Computed values

reaction Ru(dmpd)2* → Ru(dmpd)* + dmpd* on Ru(10-15) precovered with 5.9 CO per nm², 1.69 nm² cell, dmpd: 2,4-dimethylpentadienyl | rev-vdW-DF2 (remark: this method missed its lab check on clean surfaces' barriers; a lower path may have been missed; any barrier to entering the layer is left out; DFT didn't follow the whole path) | E$_a$,app (from the gas-phase reactant) -3.37 eV
MoO$_2$F$_2$(ads) → MoOF$_2$(ads) + O(ads) on Mo(110) at a CO precoverage of 10.7 nm⁻², 1.12 nm² cell | rev-vdW-DF2 (remark: this method missed its lab check on clean surfaces' barriers; the layer rearranges into a higher form than its reference, and a lower one may exist; any barrier to entering the layer is left out) | E$_a$,app (from the gas-phase reactant) -1.30 eV
bond cleavage in CH$_3$OH* yielding CH$_2$OH* and H* on the (211) facet of Rh after preadsorption of 1.7 C5H4Et per nm², 1.78 nm² cell | rev-vdW-DF2 (remark: this method missed its lab check on clean surfaces' barriers; any barrier to entering the layer is left out) | E$_a$,app (from the gas-phase reactant) -0.22 eV
Si$_2$Cl$_6$* → SiCl$_2$SiCl$_3$* + Cl* on Si-terminated tetragonal MoSi$_2$(112) with 6.5 Cl/nm² preadsorbed, 1.24 nm² cell | optB88-vdW//rev-vdW-DF2 (remark: the same calculation in rev-vdW-DF2 missed its lab check on clean surfaces' barriers; the saddle has no imaginary mode on a rigid slab; the surface itself rearranges; the layer rearranges into a higher form than its reference, and a lower one may exist; may include a further rebuilding of the surface; the barrier may be too low, as DFT didn't follow the whole path) | E$_a$,app (from the gas-phase reactant) 1.12 eV
the reaction HCOOH* → COOH* + H* on Ir(111) precovered with 1.9 (EtCp) per nm², 1.61 nm² cell | r2SCAN+rVV10//rev-vdW-DF2 (remark: the same calculation in rev-vdW-DF2 missed its lab check on clean surfaces' barriers; any barrier to entering the layer is left out) | E$_a$,app (from the gas-phase reactant) -0.28 eV
fragmentation of surface-bound Al(C$_2$H$_5$)$_3$ into Al(C$_2$H$_5$)$_2$ and C$_2$H$_5$ adsorbates on Al-terminated RuAl(100) after preadsorption of 11.2 × 10¹⁴ F atoms/cm², 1.07 nm² cell | r2SCAN+rVV10//rev-vdW-DF2 (remark: the same calculation in rev-vdW-DF2 missed its lab check on clean surfaces' barriers; the layer rearranges into a higher form than its reference, and a lower one may exist; any barrier to entering the layer is left out) | E$_a$,app (from the gas-phase reactant) -1.45 eV
reaction SiH3CH3* → SiH2CH3* + H* on Si-terminated CoSi2(111) precovered with 2.7 Me-amd per nm², 1.49 nm² cell, Me-amd: N,N'-dimethylacetamidinate | optB88-vdW//rev-vdW-DF2 (remark: the same calculation in rev-vdW-DF2 missed its lab check on clean surfaces' barriers; the layer has a lower arrangement that the search missed; counts from the reactant's rearranged layer; the top may be too high, as its layer is in a higher form than the reactant's) | E$_a$,app (from the gas-phase reactant) 0.53 eV
SiH$_3$N(CH$_3$)$_2$* → SiH$_2$N(CH$_3$)$_2$* + H* step on a CoSi(100) slab with Co/Si termination and 3.2 Me-amd per nm² already adsorbed, 1.56 nm² cell, Me-amd: N,N'-dimethylacetamidinate | rev-vdW-DF2 (remark: this method missed its lab check on clean surfaces' barriers; the layer has a lower arrangement that the search missed; any barrier to entering the layer is left out) | E$_a$,app (from the gas-phase reactant) -0.32 eV
reaction W((CH3)3CN)2(N(CH3)2)2* → W((CH3)3CN)2(CH3NCH2)(N(CH3)2)* + H* on Si-terminated tetragonal WSi2(112) | optB88-vdW//rev-vdW-DF2 (remark: the same calculation in rev-vdW-DF2 missed its lab check) | E$_a$,app (from the gas-phase reactant) -1.49 eV
reaction Al(N(CH3)2)3* → Al(N(CH3)2)2* + N(CH3)2* on Al/Ni-terminated NiAl(110) precovered with 3.0 (EtCp) per nm², 1.64 nm² cell | optB88-vdW//rev-vdW-DF2 (remark: the same calculation in rev-vdW-DF2 missed its lab check on clean surfaces' barriers; the layer rearranges into a higher form than its reference, and a lower one may exist) | E$_a$,app (from the gas-phase reactant) 1.03 eV
reaction Ni(CO)4* → Ni(CO)3* + CO* on Ni-terminated δ-Ni2Si(100) (axes b < a < c) precovered with 2.9 N(CH3)2 per nm², 1.05 nm² cell | RPBE//rev-vdW-DF2 (remark: the layer rearranges into a higher form than its reference, and a lower one may exist; the saddle is mainly another motion than the bond's breaking; the top lies below the separated reactants or products) | E$_a$,app (from the gas-phase reactant) 0.16 eV
reaction AlH3(N(CH3)3)* → AlH2(N(CH3)3)* + H* on Al-terminated Al3Ti(110) precovered with 6.4 I per nm², 1.4 nm² cell | rev-vdW-DF2 (remark: this method missed its lab check on clean surfaces' barriers; the layer has a lower arrangement that the search missed; any barrier to entering the layer is left out) | E$_a$,app (from the gas-phase reactant) -1.07 eV
the reaction Ti(N(CH3)2)2Cl2* → Ti(N(CH3)2)2Cl* + Cl* on Si-terminated C54-TiSi2(111) precovered with 5.1 I per nm², 1.36 nm² cell | rev-vdW-DF2 (remark: this method missed its lab check on clean surfaces' barriers; the barrier may be too high, as the path starts above the reactants' lowest state; the layer rearranges into a higher form than its reference, and a lower one may exist; any barrier to entering the layer is left out) | E$_a$,app (from the gas-phase reactant) -0.24 eV
reaction Cu(P(CH3)3)(acac)* → Cu(P(CH3)3)* + acac* on Al-terminated θ-CuAl2(001) precovered with 16.4 H per nm², 1.83 nm² cell, acac: acetylacetonate | optB88-vdW//rev-vdW-DF2 (remark: the same calculation in rev-vdW-DF2 missed its lab check on clean surfaces' barriers; the surface itself rearranges; the layer rearranges into a higher form than its reference, and a lower one may exist; may include a further rebuilding of the surface; further bonds break past the saddle) | E$_a$,app (from the gas-phase reactant) -2.02 eV